Computed values

Compound  Space group  System  Functional  Result
NbPdPt  Imm2  on the lattice of NbCoPd  r2SCAN+rVV10  D(E) averaged from about 0.2 eV below to about 0.2 eV above EF 0.541 states/eV per atom; mean magnitude of the group velocity on the Fermi surface 4.558 10⁵ m/s
Cd3HgSeTe3  P3m1  -  Stillinger-Weber (force field)  c44 18.31 GPa; ν_VRH 0.304; longitudinal sound speed in the polycrystalline material 3.349 km/s; polycrystalline transverse sound velocity 1.777 km/s; elastic-constant Debye temperature TD 185.7 K
Pb5S2Se3  R3m  -  r2SCAN  computed smallest valence-to-conduction band gap at the same k-point 1.613 eV
Nb4C2SeSTe2  Cm  -  HSE06+D3(BJ)  average volume per atom 16.7 Å³ per atom